Simulation summary

We ran TPSS on CuZn2 in P4/nmm (-3.6% biaxial strain parallel to (001), zero out-of-plane strain) and found that its density of electronic states g(E) within roughly 0.2 eV on either side of the Fermi level is 0.207 states/eV per atom.

When Pb3Zn2S5 in R-3m is calculated with DFT-PBEsol, the wavenumber of the lowest-lying optical phonon at the Brillouin zone centre (negative if imaginary) is 25.66 cm-1.